| compound | symmetry | case | method | remark | result | measured |
|---|---|---|---|---|---|---|
| ZnSiN$_2$ | R3m | - | PBEsol | - | calculated min. direct gap 0.718 eV | - |
| InGaSSe | - | free-standing 2D crystal, biaxial in-plane strain ε = +0.5% | r²SCAN | doubtful | IP 6.20 eV | - |
| HfTi2TaSi8 | Pm | - | PET-OMAD-S (machine-learned potential) | - | mean atomic volume 14.6 A^3/atom | - |
| NbWNiSi$_6$ | I4mm | - | PET-OMat-S (machine-learned potential) | - | mean atomic volume 13.7 A^3/atom | - |
| Cd3Hg3S5Se | P3m1 | - | Stillinger-Weber (force field) | - | B$_0$ 63 GPa | - |
| WMoN$_2$ | Pmm2 | (010)-plane biaxial strain: +4.5% | PBE | - | maximum first-shell bond length around nitrogen 2.283 Å; out-of-plane strain ε$_⊥$ for the (010) orientation -2.732 % | - |
| WSe$_2$ | - | free-standing 2D crystal, biaxial in-plane strain ε = +2% | PBE | without LO-TO splitting | ω$_{max}$(Γ) 292 1/cm | - |
| RbBr | P63/mmc | - | PBE | - | ΔH$_f$ -1.81 eV/atom | RbBr (cubic, Fm-3m): formation enthalpy -394.6 kJ/mol, or -2.045 eV/atom (298 K) |